Simulation summary

Within DFT-PBEsol, the band of the symmetric Mo-F stretch of F bonded to Mo (mixed with the Al-O stretch of OH bonded to two Al; bend of OH bonded to two Al; one mode per cell) at the reacting site before the step O-H* + O-MoF5* → (O)2MoF4* + HF (earlier: MoF6 binds at O-H and loses F as HF) on hydroxylated α-Al2O3(0001) (15.3 bridging OH/nm²) (in-plane cell area of 1.4 nm²) (remark: not checked against measurements; less sure, as it couples to atoms that were held; rough, from few k-points) is found to have an IR intensity per cell summed over both in-plane directions of 260 km/mol.

The band of the umbrella of CH3 bonded to O (3 modes per cell) at the reacting site before the step O-H* + O-Hf(OMe)3* → (O)2Hf(OMe)2* + MeOH (earlier: Hf(OMe)4 monomer binds at O-H and loses OMe as MeOH) on amorphous SiO2 with 4.1 OH per nm² (1.5 nm² cell) was studied in r2SCAN+rVV10 (remark: not checked against measurements; one small patch, and a learned potential made the glass), where its integrated IR absorption intensity per cell, polarised along the surface normal equals 1.2 km/mol.

Within r2SCAN+rVV10, GaN(0001) with 1.0 × 10¹⁴ HF/cm² adsorbed on an initial termination of 75% Ga–NH2 and 25% Ga–NH3 (surface area of 1.05 nm² per cell) (remark: the polar slab has an unscreened field) is found to have a mean Bader charge before modification of surface Ga bonded to 1 F of the added atoms of 1.69 e, a mean atoms-in-molecules (AIM) Bader charge after the modification for surface Ga having 1 added F in its coordination shell of 1.76 e, a starting mean length of the surviving Ga–N back bonds at surface Ga to which 1 added F will be bonded of 1.948 Å and a mean bond distance from surface Ga carrying 1 added F to its back-bonded N neighbours, intact bonds, after modification of 1.918 Å.

An O atom (bonded to 4 In at 2.10 to 2.20 Å) in In2O3 in the amorphous state (pristine structure from quench run 6) was studied in DFT-r2SCAN (remark: such values missed their lab check; a learned potential made the glass), where its C_Q (e²qQ/h) of ¹⁷O equals -1.48 MHz and its quadrupole asymmetry parameter η equals 0.26.